Crystal & System & Theory & Remark & Result \\
\hline
hydrogenated amorphous silicon carbonitride (SiCN:H) with 21% H (modelled as Si46N32C26H28) & one HF molecule & transition-state theory on r2SCAN on r2SCAN+rVV10 geometries & not checked against measurements; the glass is a bond-switching model; for the intact gas, which may also react with the glass; may be too low, as a cell with no path isn't counted; uncertain by an order of magnitude or more; a real film may be far more permeable; in some cells the gas reacts beyond the saddle, or one of the path's saddles is unconfirmed, so the barrier may be too low & log10 of the permeability in mol/(m s Pa) (dilute gas, 200 °C, median over 3 cells) -20.4; log10 of the permeability in mol/(m s Pa) (dilute gas, 400 °C, median over 3 cells) -18.7 \\
p(2×2) buckled-dimer reconstruction of clean Si(100) & etch step CH2F2(g) → CH2F (on 1 Si) + F (on 1 Si) (CH2F2 breaking its C-F bond), 1.18 nm² cell & HSE06-D3(BJ)//r2SCAN+rVV10 & not checked against measurements & adsorption energy before reaction (negative if bound) -0.22 eV; reaction energy (from the separated reactants to the product, at the best site found) -3.08 eV \\